DFT results

crystal & space group & functional & result \\
\hline
RbBiIn2I6 & R3 & HISS & lowest Γ-point phonon frequency excluding acoustic modes (imaginary reported as negative) 23.19 cm^-1 \\
Ba$_2$NiSi$_3$ & Pmm2 & MS-PBEl & enthalpy of formation -0.4 eV/atom \\